DFT results

- CuMgNiCoSe4 (P21/m): r²SCAN+rVV10 E_form -0.54 eV atom⁻¹